First-principles data

N-on-O substitutional defect near the amorphous HfO<sub>2</sub>/amorphous In<sub>2</sub>O<sub>3</sub> heterointerface, at a depth of 0.6 Å in amorphous In<sub>2</sub>O<sub>3</sub> from interface 1 / r2SCAN (remark: one site in one model; a metastable level in HSE06; the glass itself may hold the carrier; includes a wider rearrangement of the stack; the same calculation in HSE06 missed its lab check) / (+1/0) charge transition level above the VBM of amorphous In<sub>2</sub>O<sub>3</sub>: 1.06 eV